Formula	Case	Theory	Remark	¹⁷O quadrupole coupling constant (C_Q) [MHz]
a-InGaZnO4 (cooling rate 270 K/ps)	O atom (bonded to 1 In, 2 Ga and 1 Zn; 2.51 Å from the defect) at an O vacancy holding two H (charge 0; as two H on metals; the missing O was bonded to 2 In and 2 Zn; nearest metals Zn at 1.8 Å, Zn at 2.0 Å, In at 2.2 Å, Ga at 3.4 Å and Ga at 3.5 Å)	HSE06 on r2SCAN geometries	such values missed their lab check; a learned potential made the glass; includes a lasting rearrangement of the glass	2.37